r²SCAN run on Co1 Cr1 V6 in Pm-3 finished: stiffness matrix element C11 = 353 GPa, stiffness matrix element C12 = 118 GPa, stiffness matrix element C44 = 73.1 GPa
r²SCAN+rVV10 run on C₆H₅N₅ in Cc finished: stiffness matrix element C44 = 29.5 GPa, stiffness matrix element C55 = 14.7 GPa, stiffness matrix element C66 = 8.6 GPa, stiffness matrix element C15 = -1.7 GPa, stiffness matrix element C25 = 16.0 GPa, stiffness matrix element C35 = 17.6 GPa
r²SCAN run on YScMg2Pd4 in R-3m finished: stiffness matrix element C11 = 150 GPa, stiffness matrix element C12 = 80.1 GPa, stiffness matrix element C13 = 82.1 GPa, stiffness matrix element C33 = 117 GPa, stiffness matrix element C44 = 30.4 GPa, stiffness matrix element C14 = -7.9 GPa
r²SCAN run on Ga2 Ir4 Mg1 Mn1 in P4/mmm finished: stiffness matrix element C11 = 387 GPa, stiffness matrix element C12 = 116 GPa, stiffness matrix element C13 = 167 GPa, stiffness matrix element C33 = 330 GPa, stiffness matrix element C44 = 136 GPa, stiffness matrix element C66 = 84.3 GPa
r²SCAN+rVV10 run on C10H8CoN6O4S2 in P-1 finished: stiffness matrix element C24 = -0.5 GPa, stiffness matrix element C25 = -1.8 GPa, stiffness matrix element C26 = -9.0 GPa, stiffness matrix element C34 = -5.2 GPa, stiffness matrix element C35 = 4.7 GPa, stiffness matrix element C36 = -3.6 GPa
r²SCAN+rVV10 run on CaS2O3·6H2O in P-1 finished: stiffness matrix element C24 = -0.8 GPa, stiffness matrix element C25 = 1.8 GPa, stiffness matrix element C26 = 2.3 GPa, stiffness matrix element C34 = 0.2 GPa, stiffness matrix element C35 = 6.0 GPa, stiffness matrix element C36 = -1.0 GPa
r²SCAN+rVV10 run on C₁₃H₁₆AgBrN₂ in P-1 finished: stiffness matrix element C11 = 23.0 GPa, stiffness matrix element C12 = 8.0 GPa, stiffness matrix element C13 = 7.9 GPa, stiffness matrix element C22 = 12.6 GPa, stiffness matrix element C23 = 9.2 GPa, stiffness matrix element C33 = 17.3 GPa
r²SCAN run on La4Y5Sc2 in C2/m finished: stiffness matrix element C11 = 64.8 GPa, stiffness matrix element C12 = 14.4 GPa, stiffness matrix element C13 = 18.2 GPa, stiffness matrix element C22 = 59.6 GPa, stiffness matrix element C23 = 29.7 GPa, stiffness matrix element C33 = 54.7 GPa
r²SCAN+U run on Co3 O8 V2 in Cmc2₁ finished: stiffness matrix element C11 = 195 GPa, stiffness matrix element C12 = 86.1 GPa, stiffness matrix element C13 = 93.8 GPa, stiffness matrix element C22 = 228 GPa, stiffness matrix element C23 = 95.0 GPa, stiffness matrix element C33 = 214 GPa
r²SCAN run on Ga2 Mn2 Sn1 in C2/m finished: stiffness matrix element C46 = -3.0 GPa
r²SCAN+rVV10 run on Ag1 Er1 P2 Se6 in P-31c finished: stiffness matrix element C11 = 68.7 GPa, stiffness matrix element C12 = 31.4 GPa, stiffness matrix element C13 = 10.6 GPa, stiffness matrix element C33 = 29.9 GPa, stiffness matrix element C44 = 10.9 GPa, stiffness matrix element C15 = -4.1 GPa
r²SCAN run on Sr2Ca3Ga4 in P21/c finished: stiffness matrix element C46 = -1.8 GPa